First-principles data

orthorhombic Sr₃SnI₂ (Fddd, orthorhombic) / r²SCAN+rVV10 / magnetization M 0.0 μB per atom